{"compound": "monoclinic hafnium oxide", "space_group": "P2_1/c", "system": "point defect Ta_Hf, net spin 0 μB at charge +1 and 1 μB at charge 0", "method": "DD-r2SCAN", "remark": "such values missed their lab check", "vertical emission energy for recombination of a conduction band electron with the defect in charge state +1 [eV]": 0.71, "vertical photoionisation energy for electron release from charge state 0 [eV]": 2.55}